At the LAK on r²SCAN geometries level, an O atom (bonded to 1 In, 1 Ga and 2 Zn; 3.57 Å from the defect) at interstitial H (charge +1; as a hydroxyl; nearest metals Zn at 2.4 Å, Zn at 2.5 Å, In at 2.7 Å, Ga at 2.7 Å and Zn at 2.8 Å) in amorphous InGaZnO4 (cooled at 3 K/ps) (remark: such values missed their lab check; a learned potential made the glass; includes a lasting rearrangement of the glass) shows a ¹⁷O quadrupole coupling constant (C_Q) of 1.15 MHz.